First-principles data

1. BaAg3 (Pmma): r²SCAN+rVV10 volume per atom 25 Å^3/atom
2. luzonite-type InGa₃N₄: r²SCAN+rVV10 volume per atom 12 Å^3/atom
3. niobium vanadium boride (NbVB₂) (Amm2, no. 38): r²SCAN volume per atom 10 Å^3/atom
4. Zr4Pd5Sb5 (I-4): r²SCAN volume per atom 23 Å^3/atom
5. intermetallic Li₂Cu₅Zn₅ (P3m1, no. 156): r²SCAN volume per atom 12 Å^3/atom
6. copper telluride (CuTe₅) (Cmcm, no. 63): rev-vdW-DF2 volume per atom 28 Å^3/atom
7. indium molybdenum selenide (In₂Mo₆Se₇) (R3, no. 146): r²SCAN volume per atom 21 Å^3/atom
8. manganese tantalum telluride (MnTaTe) (F-43m, no. 216): r²SCAN+rVV10 volume per atom 17 Å^3/atom